| crystal | symmetry | functional | electron band mass [m₀] |
|---|---|---|---|
| CaCuF4 | Pnc2 | r2SCAN meta-GGA | 4.80 |
| C18H13BrS | #2 | r2SCAN+rVV10 | 12.00 |
| LiMgInO3 | #44 | r2SCAN meta-GGA | 0.34 |
| C10H12FeN6O2PdS4 | #2 | r2SCAN+rVV10 | 0.82 |
| ThCmO4 | #141 | r2SCAN meta-GGA | 8.00 |
| Ga(SO4)F | #2 | r2SCAN meta-GGA | 0.60 |
| CsYBe2Br8 | #148 | r2SCAN+rVV10 | 3.10 |
| NaCa2ScBr8 | #10 | r2SCAN+rVV10 | 11.00 |
| LiAgZnF4 | Imma | r2SCAN meta-GGA | 0.59 |
| WMo2Se6 | #156 | r2SCAN+rVV10 | 0.74 |
| InAlSe3 | #36 | r2SCAN+rVV10 | 0.23 |
| Cd2ZnPuO6 | #146 | r2SCAN meta-GGA | 36.00 |
| K2CdI2F2 | #139 | r2SCAN+rVV10 | 0.45 |
| MnGaAlSe4 | #82 | r2SCAN+rVV10 | 1.40 |
| K2TcBr2Cl4 | C2/m | r2SCAN+rVV10 | 3.10 |
| Cs2NaTl3Br6 | #12 | r2SCAN+rVV10 | 0.49 |
| SbS2 | #12 | r2SCAN+rVV10 | 0.38 |
| CsVSeS2 | P-1 | r2SCAN+rVV10 | 5.10 |
| Ca2MgAl2Si3O12 | #1 | r2SCAN meta-GGA | 0.46 |
| K3WF7 | Cm | r2SCAN+U | 0.66 |
| Pr3WO6(BO3) | #173 | r2SCAN meta-GGA | 3.40 |
| paraelectric RbH2PO4 | #122 | r2SCAN meta-GGA | 0.50 |
| PaHTe2 | #160 | r2SCAN+rVV10 | 4.00 |
| FeCr2TiO6 | #1 | r2SCAN+U | 5.60 |
| Li8P2Se | #71 | r2SCAN meta-GGA | 0.44 |
| KNa(OH)2 | #140 | r2SCAN meta-GGA | 0.48 |
| AcAgHg2F8 | #119 | r2SCAN meta-GGA | 0.49 |
| BaCe2NiS5 | #140 | r2SCAN meta-GGA | 7.60 |
| Cs2HgB9Se9 | #2 | r2SCAN meta-GGA | 0.78 |
| Cs2C3HO3N3·2H2O | Imm2 | r2SCAN meta-GGA | 1.90 |
| LiTaSe3 | #5 | r2SCAN meta-GGA | 0.77 |
| Ba2ZnN2 | #139 | r2SCAN meta-GGA | 0.71 |